Simulation summary

## orthorhombic SrNi5As3 [Cmcm]
r²SCAN results
absorption of a small sphere in water (400 to 700 nm): 25 μm²/μm³
absorption of a small sphere in water (700 to 1350 nm): 5.7 μm²/μm³

## orthorhombic LaRh3Si2 [Imma]
r²SCAN results
absorption of a small sphere in water (400 to 700 nm): 15 μm²/μm³
absorption of a small sphere in water (700 to 1350 nm): 4.6 μm²/μm³